rev-vdW-DF2 predicts that an In dopant on a Mo site in hexagonal TaMoSe₄ (#187) (1 in 4) has a lattice constant a of 3.449 Å, a lattice constant c of 12.81 Å, a mean distance from the doped site to its 6 nearest neighbours of 2.717 Å and a change in volume per atom of 3.268 %.
PBEsol gives a Zn dopant on a Cu site in monoclinic Cu₂CdSnO₄ (#12) (25% Zn) a lattice constant a of 11.89 Å, a lattice constant b of 3.289 Å, a lattice constant c of 5.946 Å, a mean distance from the doped site to its 2 nearest neighbours of 1.886 Å and a change in volume per atom of 2.436 %.